According to DFT-HSE06, Cu2InBSe4 (Ama2) has a computed VBM–CBM gap of 0.4 eV.
At the PBE0 level, KAuSe2O8 (P-1) shows a computed VBM–CBM gap of 4.6 eV.